Simulation summary

Task: estimate the r2SCAN+rVV10 result for Ba3SrPt2 [C2/m].
Answer: exfoliation energy 34.2 meV/Å², exfoliation energy 200 meV/atom, layer states at Fermi level 0.77 per eV per atom, layer work function 2.65 eV and layer net moment 0.61 μB per formula unit